We ran spin-polarized r2SCAN+rVV10 on geometries relaxed without spin on a w-AlN(0001) capacitor (Pd(001) electrodes, shorted, V = 0) (8 cation planes in the film, lattice mismatch taken up by straining the fcc palladium, sharp-interface monodomain model) (remark: the same calculation in HSE06 missed its lab check) and found that its electron barrier (interface that the polarization points away from) is 3.62 eV, its electron barrier (interface that the polarization points toward) is 3.15 eV, its hole barrier (interface that the polarization points away from) is 1.29 eV and its hole barrier (interface that the polarization points toward) is 1.76 eV.
We ran PBEsol with a finer k-mesh on r2SCAN+rVV10 geometries on a tetragonal-phase (P4mm) BaTiO3 (001) capacitor with a SrO-ended SrRuO3(001) lower electrode and a SrO-ended SrMoO3(001) upper electrode, shorted (17 cation planes thick, ending in TiO2, cubic perovskite SrRuO3 and cubic perovskite SrMoO3 strained to fit the film, abrupt single-domain model, polarized away from the top interface) (remark: the same calculation in HSE06 missed its lab check; sensitive to the k-mesh; sensitive to spin; a band edge is near the Fermi level in r2SCAN+rVV10, so carriers may spill into the film) and found that its electron barrier (interface that the polarization points away from) is 0.19 eV, its electron barrier (interface that the polarization points toward) is 0.03 eV, its hole barrier (interface that the polarization points away from) is 1.63 eV and its hole barrier (interface that the polarization points toward) is 1.79 eV.
When an MFM capacitor at V = 0 (film: Pca21 Hf0.5Zr0.5O2 (001), both electrodes: Mo (110)) (8 cation planes thick, ordered alloy, bcc Mo strained to fit the film, abrupt single-domain model, polarization counted from cubic fluorite, with V in place of all the outermost cations and 1/2 O added for each outermost cation at its top interface, polarized toward the top interface) is calculated with RPBE on r2SCAN+rVV10 geometries (remark: the same calculation in HSE06 missed its lab check; sensitive to spin), the electron barrier (interface that the polarization points away from) is 1.49 eV, the electron barrier (interface that the polarization points toward) is 2.08 eV, the hole barrier (interface that the polarization points away from) is 2.68 eV and the hole barrier (interface that the polarization points toward) is 2.09 eV.
We ran LDA on r2SCAN+rVV10 geometries on a w-Al0.67Sc0.33N(0001) capacitor (Mo(110) electrodes, shorted, V = 0) (8 cation planes thick, ordered alloy with zigzag chains of the rarer cation, bcc Mo strained to fit the film, single domain, with Ti in place of the metal of the electrode's first plane at its top interface, polarized away from the top interface) (remark: the same calculation in HSE06 missed its lab check) and found that its electron barrier (interface that the polarization points away from) is 0.34 eV, its electron barrier (interface that the polarization points toward) is 1.16 eV, its hole barrier (interface that the polarization points away from) is 2.50 eV and its hole barrier (interface that the polarization points toward) is 1.68 eV.
When the short-circuited CoSi2/o-Hf0.5Zr0.5O2/CoSi2 heterostructure (polar Pca2_1 phase, Si-terminated electrodes, all layers (001)-oriented) (8 cation planes thick, ordered alloy, fluorite-type CoSi2 strained to fit the film, abrupt single-domain model, polarization counted from cubic fluorite, with 1/2 H added for each outermost cation at its top interface, polarized away from the top interface) is calculated with TASK on r2SCAN+rVV10 geometries (remark: the same calculation in HSE06 missed its lab check; the electrode is strained by up to 5.1%), the electron barrier (interface that the polarization points away from) is 1.76 eV, the electron barrier (interface that the polarization points toward) is 1.90 eV, the hole barrier (interface that the polarization points away from) is 3.55 eV and the hole barrier (interface that the polarization points toward) is 3.41 eV.
When a short-circuited metal-insulator-metal stack of Pt(110), monoclinic P21/c ZrO2(001) and Pt(110) (8 cation planes, clamped to the polar-phase lattice, diad axis a along the polar phase's long axis, fcc platinum electrodes lattice-matched to the film, ideally abrupt, monodomain) is calculated with r2SCAN+rVV10 (remark: the same calculation in HSE06 missed its lab check; the electrode is strained by up to 5.3%; an electrode reconstructed), the electron barrier (mean of both interfaces) is 1.73 eV and the hole barrier (mean of both interfaces) is 2.47 eV.
When a shorted capacitor of wurtzite Al0.67Sc0.33N (0001) between Pt(111) electrodes (8 cation planes thick, ordered alloy with zigzag chains of the rarer cation, fcc Pt strained to fit the film, abrupt single-domain model, with Nb in place of the metal of the electrode's first plane at its top interface, polarized away from the top interface) is calculated with HSE06 band edges on the r2SCAN+rVV10 line-up (remark: this method missed its lab check; an electrode reconstructed), the electron barrier (interface that the polarization points away from) is 1.17 eV, the electron barrier (interface that the polarization points toward) is 2.61 eV, the hole barrier (interface that the polarization points away from) is 3.15 eV and the hole barrier (interface that the polarization points toward) is 1.70 eV.
When a shorted FeCAP made of (001)-oriented Pca21 Hf0.5Zr0.5O2 and (111)-oriented, titanium-terminated TiN electrodes (8 cation planes thick, ordered alloy, rock-salt TiN strained to fit the film, abrupt single-domain model, polarization counted from cubic fluorite, with Zr in place of all the outermost cations at its top interface, polarized toward the top interface) is calculated with PBEsol with a finer k-mesh on r2SCAN+rVV10 geometries (remark: the same calculation in HSE06 missed its lab check; electrons in the film probably pin an interface's barrier), the electron barrier (interface that the polarization points away from) is 0.69 eV, the electron barrier (interface that the polarization points toward) is 0.32 eV, the hole barrier (interface that the polarization points away from) is 3.34 eV and the hole barrier (interface that the polarization points toward) is 3.70 eV.